DFT results

* PdCo2MnNi4 in P-4m2: DFT (PBEsol) density 9.558 g/cm³, mean distance to the nearest neighbour 2.485 Å, lattice constant a 3.546 Å, lattice constant c 7.103 Å, mean distance from the Pd site to its 12 nearest neighbours 2.528 Å